Simulation summary

Ga4Zn3AuY2 in P-4m2 was studied in r²SCAN, where its electrons per atom (filled shells, Ga 4s) equals 1.3, its band centre from the Fermi level (filled shells, Ga 4s) equals -6.86 eV, its electrons per atom (filled shells, Ga 4p) equals 2.8 and its band centre from the Fermi level (filled shells, Ga 4p) equals -3.21 eV.
LaNbRh2Sb2 in Pmn21 was studied in r²SCAN, where its electrons per atom (filled shells, Rh 4d) equals 8.3, its band centre from the valence band top (filled shells, Rh 4d) equals -2.78 eV, its electrons per atom (filled shells, Sb 5s) equals 1.5, its band centre from the valence band top (filled shells, Sb 5s) equals -9.79 eV, its electrons per atom (filled shells, Sb 5p) equals 3.5 and its band centre from the valence band top (filled shells, Sb 5p) equals -3.13 eV.
RbMo2O2F9 in P2/c was studied in r2SCAN+rVV10, where its electrons per atom (filled shells, Rb 4p) equals 6.0, its band centre from the valence band top (filled shells, Rb 4p) equals -5.97 eV, its electrons per atom (filled shells, Mo 4d) equals 3.1, its band centre from the valence band top (filled shells, Mo 4d) equals -3.51 eV, its electrons per atom (filled shells, O 2p) equals 4.4 and its band centre from the valence band top (filled shells, O 2p) equals -1.03 eV.
Within r²SCAN, PdPt4Ag in P4/mmm is found to have an electrons per atom (filled shells, Pd 4d) of 9.2, a band centre from the Fermi level (filled shells, Pd 4d) of -2.82 eV, an electrons per atom (filled shells, Pt 5d) of 9.0, a band centre from the Fermi level (filled shells, Pt 5d) of -3.09 eV, an electrons per atom (filled shells, Ag 4d) of 9.8 and a band centre from the Fermi level (filled shells, Ag 4d) of -4.31 eV.
Within r²SCAN, pyrochlore Ir2Gd2O7 is found to have an electrons per atom (filled shells, Gd 5d) of 1.1, a band centre from the Fermi level (filled shells, Gd 5d) of -4.73 eV, an electrons per atom (filled shells, Gd 4f) of 7.1, a band centre from the Fermi level (filled shells, Gd 4f) of -4.01 eV, an electrons per atom (filled shells, Ir 5d) of 6.7 and a band centre from the Fermi level (filled shells, Ir 5d) of -3.23 eV.
Within r²SCAN, Ba7GeB6O18 in R-3 is found to have an electrons per atom (filled shells, Ba 5p) of 5.9, a band centre from the valence band top (filled shells, Ba 5p) of -10.42 eV, an electrons per atom (filled shells, Ge 4s) of 0.6, a band centre from the valence band top (filled shells, Ge 4s) of -8.84 eV, an electrons per atom (filled shells, Ge 4p) of 1.1 and a band centre from the valence band top (filled shells, Ge 4p) of -5.88 eV.
Within r2SCAN+U, MnAg3Br2F6 in C2/m is found to have an electrons per atom (filled shells, F 2p) of 5.6 and a band centre from the Fermi level (filled shells, F 2p) of -3.85 eV.
InCa2Si2 in P4/mbm was studied in r²SCAN, where its electrons per atom (filled shells, In 5s) equals 1.3, its band centre from the Fermi level (filled shells, In 5s) equals -5.71 eV, its electrons per atom (filled shells, In 5p) equals 2.5, its band centre from the Fermi level (filled shells, In 5p) equals -2.69 eV, its electrons per atom (filled shells, Si 3p) equals 3.4 and its band centre from the Fermi level (filled shells, Si 3p) equals -2.48 eV.
Within r²SCAN, ZrInCuSeS2 in Cmcm is found to have an electrons per atom (filled shells, Se 4p) of 4.7, a band centre from the valence band top (filled shells, Se 4p) of -3.42 eV, an electrons per atom (filled shells, S 3p) of 4.7 and a band centre from the valence band top (filled shells, S 3p) of -3.48 eV.
Within r²SCAN, Pd2Sc5As in I4/mcm is found to have an electrons per atom (filled shells, As 4p) of 4.1 and a band centre from the Fermi level (filled shells, As 4p) of -3.55 eV.
Within r2SCAN+U, Cs3Mo6O2(PO4)2(P2O7)4 in P-1 is found to have an electrons per atom (filled shells, Cs 5p) of 6.0, a band centre from the Fermi level (filled shells, Cs 5p) of -7.83 eV, an electrons per atom (filled shells, Mo 4d) of 3.8, a band centre from the Fermi level (filled shells, Mo 4d) of -4.28 eV, an electrons per atom (filled shells, P 3p) of 1.1 and a band centre from the Fermi level (filled shells, P 3p) of -7.24 eV.
Within r2SCAN+rVV10, YCa2Se3 in Immm is found to have an electrons per atom (filled shells, Y 4d) of 2.1, an electrons per atom (filled shells, Se 4p) of 5.1 and a band centre from the Fermi level (filled shells, Se 4p) of -4.70 eV.